RbMo3S3 (P63/m): calculated and measured properties

### Lattice constant c
| source | value | notes |
|---|---|---|
| r2SCAN | 4.425 Å | calculated |
| expt. | 4.411 Å | Tl2Mo6Se6 type, powder, X-ray diffraction |
| expt. | 4.44 Å | - |
| expt. | 4.41 Å | - |

### Lattice constant a
| source | value | notes |
|---|---|---|
| r2SCAN | 9.097 Å | calculated |
| expt. | 8.96 Å | - |